Simulation summary

We ran DFT-r2SCAN on NiTa3C (Cmcm) and found that its volume is 14 Å3/atom.